DFT results

## OH-terminated α-cristobalite SiO₂(101) with 4.9 single Si-OH groups per nm², gain peak (mostly the antisymmetric C-H stretch of CH3 bonded to Si) in the infrared difference spectrum (after less before, reacting groups only, field normal to the surface, 20 cm-1 line width) of the step Hf-O-H* + SiMe3(NMe2) → Hf-O-SiMe3* + HNMe2 (earlier: HfCl4 binds at O-H and loses Cl as HCl, then H2O replaces the grafted group's Cl with OH, releasing HCl (three times)), 1.6 nm² cell
r2SCAN+rVV10 results
remark: such values missed their lab check in r2SCAN+rVV10; the product may have lower forms
harmonic wavenumber: 3093 cm-1